* cubic intermetallic NbCoCuAl (No. 216): r2SCAN ⟨V_Bader⟩(Nb) 13.9 Å^3, ⟨V_Bader⟩(Co) 17.0 Å^3, ⟨V_Bader⟩(Cu) 14.8 Å^3, ⟨V_Bader⟩(Al) 8.0 Å^3
* triclinic La2W2O7(TeO3)2 (No. 2): r2SCAN ⟨V_Bader⟩(La) 17.9 Å^3, ⟨V_Bader⟩(W) 9.3 Å^3, ⟨V_Bader⟩(Te) 17.9 Å^3, ⟨V_Bader⟩(O) 14.1 Å^3
* orthorhombic intermetallic Mg8Cu2Zn (No. 71): r2SCAN ⟨V_Bader⟩(Mg) 8.1 Å^3, ⟨V_Bader⟩(Cu) 48.0 Å^3, ⟨V_Bader⟩(Zn) 46.8 Å^3
* orthorhombic intermetallic Au4Ga4Sn3 (No. 71): r2SCAN ⟨V_Bader⟩(Au) 24.0 Å^3, ⟨V_Bader⟩(Ga) 15.4 Å^3, ⟨V_Bader⟩(Sn) 21.8 Å^3